[DFT (PBE)] ordered Mg0.5Cd0.5S (No. 166), +1.5% biaxial strain in the (0001) plane: electron effective mass = 0.29 m_e
[DFT (PBEsol)] GeHfO4 (No. 187): electron effective mass = 0.74 m_e
[DFT (PBEsol)] Mg3CdO4 (Pm-3m): electron effective mass = 0.25 m_e
[DFT (PBEsol)] ordered Ga0.5Al0.5N (No. 156), +1.6% biaxial strain in the (0001) plane: electron effective mass = 0.24 m_e
[revPBE+D3(BJ)] PbCaO2 (No. 51): electron effective mass = 0.21 m_e
[r2SCAN+D3(BJ)] matlockite-type BiOBr, -0.75% uniaxial strain along [100]: electron effective mass = 0.37 m_e
[DFT (PBE)] GeI2, 2D form: electron effective mass = 0.24 m_e
[DFT (PBE)] Au3NaO2 (No. 164) (remark: doubtful): electron effective mass = 0.88 m_e
[DFT (r2SCAN)] Ca2HfZrO6 (P4/mmm): electron effective mass = 0.53 m_e
[DFT (PBE)] ordered PbS0.5Se0.5 (No. 11), -2.4% uniaxial strain along [001] (remark: doubtful: the gap is so narrow that the bands may be inverted): electron effective mass = 0.14 m_e
[DFT (PBEsol)] AlScO3 (No. 160): electron effective mass = 1.54 m_e
[DFT (PBE)] SnPbO2, 2D form: electron effective mass = 0.52 m_e
[r2SCAN+D3(BJ)] In2SSe2 (No. 164): electron effective mass = 0.28 m_e
[DFT (LDA)] ordered Hf0.5Ti0.5O2 (No. 109), +2.25% biaxial strain in the (001) plane: electron effective mass = 1.23 m_e
[LAK] CuBiF4 (R-3m): electron effective mass = 0.90 m_e
[AM05] InAlPAs (R3m), -0.5% biaxial strain in the (0001) plane: electron effective mass = 0.08 m_e
[optB88-vdW] B4N3P (No. 8), +0.75% biaxial strain in the (001) plane: electron effective mass = 0.45 m_e
[LDA (VWN)] LiScO2 (I41/amd): electron effective mass = 0.67 m_e
[DFT (PBEsol)] ordered Mg0.2Zn0.8O (No. 12), +2.25% uniaxial strain along [001]: electron effective mass = 0.21 m_e
[DFT (LDA)] tetragonal chalcocite (Cu2S), +1% uniaxial strain along [110], other dimensions held: electron effective mass = 0.25 m_e
[DFT (PBE)] InCr2LiF8 (No. 97): electron effective mass = 0.73 m_e
[DFT (r2SCAN)] cubic ZrCaO3 (No. 221), at 1.5 GPa: electron effective mass = 0.52 m_e
[DFT (PBE)] BaPdF4 (I4/mcm): electron effective mass = 1.85 m_e
[TPSS] AgRbCsAsCl6 (No. 216): electron effective mass = 0.35 m_e